First-principles data

- CH₂CHCHC* + O* → CHCHCHC* + OH* on Ru(10-11): harmonic transition-state theory on r²SCAN+rVV10//rev-vdW-DF2 (remark: the same calculation in rev-vdW-DF2 missed its lab check on barriers; a lower path, on which other bonds change too, may exist) log10 of the site-normalized forward rate constant in s⁻¹ at unit coverages, 200 °C -3.1, log10 of the site-normalized forward rate constant in s⁻¹ at unit coverages, 300 °C -0.3, log10 of the site-normalized forward rate constant in s⁻¹ at unit coverages, 400 °C 1.7, log10 of the reverse rate constant in s⁻¹ at 300 °C, per site at unit coverages 0.1
- CH₃CH* → CH₃C* + H* on the Si-terminated CoSi₂(111) surface: harmonic transition-state theory on r²SCAN+rVV10//rev-vdW-DF2 (remark: the same calculation in rev-vdW-DF2 missed its lab check on barriers) 200 °C forward rate constant, log10(k/s⁻¹) 0.4, 300 °C forward rate constant, log10(k/s⁻¹) 2.7, 400 °C forward rate constant, log10(k/s⁻¹) 4.4, log10 of the reverse rate constant in s⁻¹ at 300 °C, per site at unit coverages 6.4
- gaseous ZrS, name: zirconium monosulfide: binary-encounter-Bethe (BEB) theory on Hartree-Fock orbitals with an ωB97M-V threshold (remark: not checked against measurements; its ionization threshold is unsure; Hartree-Fock's electronic state may differ from DFT's; a ground state's spin is unsure; spin-contaminated) total electron-impact ionization cross section at 8 eV 0.517 Å², total electron-impact ionization cross section at 10 eV 1.65 Å², total electron-impact ionization cross section at 12 eV 3.46 Å², total electron-impact ionization cross section at 15 eV 5.69 Å², total electron-impact ionization cross section at 20 eV 8.12 Å², total electron-impact ionization cross section at 30 eV 10.4 Å²
- gaseous nPrSH, name: 1-propanethiol: ωB97M-V//ωB97X-D3(BJ) contribution of sulfur 3p atomic orbitals to the molecular orbital that loses an electron on vertical ionization 90 %, contribution of carbon 2p atomic orbitals to the molecular orbital that loses an electron on vertical ionization 5 %, RMS radius of the vertically ionized orbital 1.5 Å
- Cl adatom on a freestanding 2H-WSe₂ monolayer: r²SCAN+rVV10+SOC (remark: such values missed their lab check) (+1/0) thermodynamic transition level above the valence band edge -0.51 eV, (+1/0) thermodynamic transition level below the conduction band edge 1.92 eV, vacuum-referenced (+1/0) charge transition level -5.59 eV, (0/−1) thermodynamic transition level above the valence band edge 0.38 eV, (0/−1) thermodynamic transition level below the conduction band edge 1.03 eV, vacuum-referenced (0/-1) charge transition level -4.71 eV
- corundum (alumina), complex formed by Cl replacing O and H in an interstitial position, charge 0, C1 symmetry, local vibrational mode: the highest of 3, an asymmetric Al-H-Al stretch: RPBE at r²SCAN's lattice (remark: rough, as the stretch pulls hard on its neighbours) harmonic wavenumber for a supercell of 80 lattice sites with single-k-point sampling 2426 cm⁻¹
- gas-phase dissociative ionization e⁻ + Zr(CH2SiMe3)Cl3 → Zr(CH2SiMe3)Cl2⁺ (rearranged) + Cl + 2 e⁻: B2GP-PLYP-D3(BJ)//ωB97X-D3(BJ) (remark: not checked against measurements) thermodynamic threshold energy at 0 K 11.02 eV
- the reaction acac* + H2O2* → Hacac* + OOH* on Rh(111), Hacac: acetylacetone (enol), acac: acetylacetonate: rev-vdW-DF2 (remark: not checked against measurements; a bond is so stretched that an adsorbate may be little more than its pieces) ΔE_rxn (species adsorbed separately) -0.15 eV
- reactant-side complex (gas-phase ligand exchange, SiHCl₃ + Al(C₂H₅)₃ → SiHCl₂CH₂CH₃ + Al(C₂H₅)₂Cl), spin multiplicity 1: ωB97M-V//ωB97X-D3(BJ) (remark: not checked against measurements) H(298 K) − ΣH(free reactants, 298 K) -24.5 kJ/mol
- reaction Cu(acac)2(g) + 8 Al(CH3)2Cl(g) → CuAl2(s) + 2 Al(acac)(CH3)2(g) + 4 Al(CH3)Cl2(g) + 8 CH3(g), acac: acetylacetonate: ωB97M(2) with measured sublimation enthalpies and rev-vdW-DF2's formation energy of the solid (remark: the same calculation in ωB97M-V missed its lab check) heat of reaction at 298 K (ΔH) 9.10 eV
- one added water molecule (whole or as two hydroxyls) in amorphous Ga-Zn oxide (Ga:Zn = 2:1), at a site beside a void where it rests at charge 0 as two hydroxyls, with O bonded to Ga at 1.87 Å, Zn at 2.06 Å, and O bonded to Ga at 1.88 Å, Zn at 2.05 Å, Fermi level at the conduction band minimum, against water vapour: r²SCAN (remark: a learned potential made the glass; not checked against measurements, and a related check on crystals missed; without dispersion; one site in one model) defect formation energy, q = 0 -1.04 eV
- ring-opening step cyclo[CCHCH(O)CHCHCH]* -> CHCHCHCCHCHO* on the Ir(111) surface: harmonic transition-state theory on RPBE//rev-vdW-DF2 200 °C forward rate constant, log10(k/s⁻¹) 3.9, 300 °C forward rate constant, log10(k/s⁻¹) 5.6, 400 °C forward rate constant, log10(k/s⁻¹) 6.8, decadic logarithm of the backward rate coefficient in s⁻¹ at 300 °C -0.6
- gas-phase silylation Rh(acac)3 + SiH4 → Rh(SiH3)(acac)2 + Hacac, Hacac: acetylacetone (enol), acac: acetylacetonate: ωB97X-D3(BJ) Δ‡S at 298 K and 1 bar (singlet PES, referenced to separated reactants) -132.3 J/(mol K), zero-point energy correction to the activation enthalpy from separated reactants (singlet pathway) -1.1 kJ/mol
- an isolated pair of neutral Ca and Mn atoms, lowest electronic state found, relative to the separate atoms: scalar-relativistic MP2 (remark: not checked against measurements; less sure, as one determinant describes the pair poorly) pair potential V(r) at r = 1.8 Å 5.444 eV, pair potential V(r) at r = 2 Å 4.288 eV, pair potential V(r) at r = 2.2 Å 2.507 eV, pair potential V(r) at r = 2.4 Å 2.081 eV, pair potential V(r) at r = 2.6 Å 1.435 eV, pair potential V(r) at r = 2.8 Å 1.077 eV
- Ge(OH)₂F–OGe(OH)₃ + H₃O⁺(aq) (Ge–O acid hydrolysis, GeO₂ cluster model), associative pathway, 3 additional explicit waters, etchant concentration 1 mol/L: PBE0-D3(BJ)/SMD//B3LYP-D4 (remark: this method missed its lab check; the change with temperature is unreliable; probably too high, as the hydronium must stay beside the bond) log10 of the per-bond transition state theory rate in s⁻¹ at 80 °C in 1 M etchant 4.1, log10 of the per-bond transition state theory rate in s⁻¹ at 160 °C in 1 M etchant 3.5
- wz-ZnO, (0001)-oriented film at +2% biaxial strain, lowest unconstrained polarization-switching path found for 48 formula units: HSE06 on r²SCAN+rVV10 geometries calculated bandgap (at the transition state) 2.6 eV
- Dy2O3 in Ia-3, interstitial Mo: DD-RSH-CAM (remark: a lower state may be missing; this method missed its lab check on levels) full width at half maximum of the emission band at 300 K for hole capture at charge +2 0.63 eV
- gaseous sulfur tetrafluoride (SF4), F atom (bonded to S; F-S 1.56 Å; one of 2 alike), isolated-molecule calculation: r²SCAN ΔSCF on r²SCAN+rVV10 geometries F 1s core ionization energy (vacuum-level reference, calibrated using one measured peak) 695.08 eV, F 1s core-electron binding energy shift (ΔCEBE) relative to F bound to H in an isolated HF molecule 0.77 eV, F 1s initial-state shift vs. H-bound F in HF(g) 2.54 eV, final-state contribution to the F 1s core-level shift relative to F bonded to H in gas-phase HF -1.77 eV
- zirconium–lanthanum neutral-atom pair in isolation, lowest-energy state found, zero impact parameter, as a function of c.m. collision energy: scalar-relativistic LDA (remark: not checked against measurements) classical turning point at 1000 eV 0.705 Å, classical turning point at 3000 eV 0.506 Å
- amorphous oxide with a metal composition of In:Ga:Zn = 2:3:1, O atom (neighbours Ga at 1.90 Å (which has 5 O), In at 2.16 Å (5 O), In at 2.17 Å (6 O); 3.92 Å from the defect) at an O vacancy (charge 0; the missing O was bonded to 1 In and 2 Ga; nearest metals Ga at 1.4 Å, Ga at 1.7 Å, In at 2.3 Å, Ga at 3.5 Å and Zn at 3.6 Å): r²SCAN (remark: such values missed their lab check; a learned potential made the glass; the sign means little, as η is near 1) ¹⁷O NMR quadrupolar coupling parameter C_Q -2.99 MHz, electric field gradient asymmetry parameter 0.99
- polar Pca2₁ phase of HfO₂ with 6.25 cat.% Be and compensating vacancies on 3.12% of O sites, σ = 0, single SQS configuration, Hf₃₀Be₂O₆₂: r²SCAN+rVV10 volume per cation 33.06 Å³, mean displacement of the anions along the polar axis from the cubic fluorite positions 0.220 Å
- cubic Al₂Sc in Fd-3m, off-center substitutional Cl at the Al site: RPBE (remark: not checked against measurements) formation energy above that of the most favorable Cl site, at the Al-rich extreme where the formation energy of a native defect falls to zero 1.17 eV, formation energy above that of the most favorable Cl site, at the Sc-rich extreme where the formation energy of a native defect falls to zero 0.00 eV, formation energy relative to the most stable Cl site, at the midpoint of the chemical potential range 0.00 eV
- an isolated pair of neutral P and Co atoms, lowest electronic state found, relative to the separate atoms: scalar-relativistic Hartree-Fock (remark: not checked against measurements) pair potential V(r) at r = 1.8 Å 2.651 eV, pair potential V(r) at r = 2 Å 0.991 eV
- α-aluminum fluoride in R-3c, Cr replacing Al: r²SCAN Bader charge on Cr for defect charge state q = +2 2.50 e, Bader charge on Cr for defect charge state q = +1 2.37 e, Bader charge on Cr for defect charge state q = 0 2.11 e, Bader charge on Cr for defect charge state q = -1 1.63 e